Calculated properties

With ωB97X-D3(BJ), we obtain for the transition state of the gas-phase oxygen transfer Ir(hfac)(CO) + N2O → IrO(hfac)(CO) + N2 (singlet path; hfac: hexafluoroacetylacetonate) a length of the breaking N–O bond of 1.52 Å, an order of the breaking nitrogen-oxygen bond from Mayer analysis of 0.70, an Ir-O distance (forming bond) of 1.91 Å and a Mayer bond order of the developing iridium–oxygen bond of 0.91.